DFT results

compound; space group; system; functional; result
NiFe2F6; C2/m; element: Fe; r2SCAN+U+V; "average U value from linear response theory with r²SCAN 5.41 eV; mean extended Hubbard parameter V for metal–ligand pairs (r2SCAN, linear response) 0.89 eV"
Sc2ZrCl4; P2_1/m; start: r²SCAN; GW (G0W0@r2SCAN); calculated E_gap 0.8 eV